DFT results

crystal; symmetry; case; method; result
LiSrBi; No. 62; -; B3LYP; "calculated largest energy gap near the Fermi level 1.629 eV; calculated energy gap between occupied and unoccupied states 1.629 eV"
MgCo6SbAs3; No. 187; -; r2SCAN; "lattice parameter a 6.974 angstrom; unit cell dimension c 3.591 angstrom"
RbTlS; C2/m; -; PET-OMat-S+D3(BJ) (machine-learned potential); volume 34.8 Å3/atom
In3P2As; No. 5; (100)-oriented surface, 12.6 Å thin film; r2SCAN; calculated band gap 1.25 eV
CoPt2Ni9; No. 123; Mn atom occupying a Pt lattice site, 1-in-8 replacement; PET-OMat-S (machine-learned potential); substitutional energy -0.12 eV
Li2CrF6; No. 136; -; HLE16; largest single-site spin moment (m_max) 2.432 Bohr magnetons
Ru4IrPtNi2Al8; No. 42; -; r2SCAN; E_f -0.86 eV/atom
La2Zn2SiGe; No. 20; -; HSE06; volume 22.8 Å3/atom